ZnIn2SeS3 [P1] / r2SCAN+rVV10 / Zn-projected mean phonon frequency 145 cm-1 / In-projected mean phonon frequency 127 cm-1 / Se-projected mean phonon frequency 152 cm-1 / S-projected mean phonon frequency 252 cm-1
GaTe [R-3m] / r2SCAN+rVV10 / Ga-projected mean phonon frequency 163 cm-1 / Te-projected mean phonon frequency 106 cm-1
MgCrN2 [P6_3/mmc] / r2SCAN / Mg-projected mean phonon frequency 368 cm-1 / Cr-projected mean phonon frequency 355 cm-1 / N-projected mean phonon frequency 585 cm-1
Nd2(SO4)3 [C2/c] / r2SCAN / Nd-projected mean phonon frequency 137 cm-1 / S-projected mean phonon frequency 694 cm-1 / O-projected mean phonon frequency 506 cm-1
Rb2Hg2PdCl8 [C2/m] / r2SCAN+rVV10 / Rb-projected mean phonon frequency 73 cm-1 / Hg-projected mean phonon frequency 67 cm-1 / Pd-projected mean phonon frequency 155 cm-1 / Cl-projected mean phonon frequency 167 cm-1
Mo(PO4)F [C2/m] / r2SCAN+U / Mo-projected mean phonon frequency 254 cm-1 / P-projected mean phonon frequency 645 cm-1 / O-projected mean phonon frequency 510 cm-1 / F-projected mean phonon frequency 329 cm-1
Li2PaWO6 [P-1] / r2SCAN / mean vibrational frequency 331 cm-1 / equivalent Debye temperature for the first phonon frequency moment 634 K / maximum phonon gap width Δω_max 20 cm-1 / zero-point energy 61.5 meV per atom / cV(298 K) 0.377 J/g·K
SrMoO4 [Cmcm] / r2SCAN / Sr-projected mean phonon frequency 131 cm-1 / Mo-projected mean phonon frequency 294 cm-1 / O-projected mean phonon frequency 422 cm-1
LaSn [Cmcm] / r2SCAN / La-projected mean phonon frequency 97 cm-1 / Sn-projected mean phonon frequency 100 cm-1
NbS3-I [P-1] / r2SCAN+rVV10 / Nb-projected mean phonon frequency 223 cm-1 / S-projected mean phonon frequency 282 cm-1
HfS2 [Fd-3m] / r2SCAN / Hf-projected mean phonon frequency 110 cm-1 / S-projected mean phonon frequency 259 cm-1
C8H7BrO [Cc] / r2SCAN+rVV10 / C-projected mean phonon frequency 841 cm-1 / H-projected mean phonon frequency 1638 cm-1 / O-projected mean phonon frequency 463 cm-1 / Br-projected mean phonon frequency 112 cm-1